Q: What does r²SCAN give for a Ga atom (bonded to 5 O; 3.07 Å from the defect) at an O vacancy (charge 0; the missing O was bonded to 1 In and 2 Ga; nearest metals In at 1.8 Å, Ga at 1.8 Å, Ga at 3.0 Å, Ga at 3.1 Å and Ga at 3.5 Å) in amorphous indium gallium oxide with an atomic In:Ga ratio of 1:5 (remark: such values missed their lab check; a learned potential made the glass)?
A: The C_Q (e²qQ/h) of ⁷¹Ga is -22.4 MHz and the quadrupolar asymmetry parameter ηQ is 0.63.